Calculated properties

Ga4AgZnRh6 [I4/mmm] | optB86b-vdW (remark: doubtful: it includes the strain energy of another functional's geometry) | energy of mixing from Rh3ZnGa2 and Rh3AgGa2 in the P4/mmm structure 13.21 meV/atom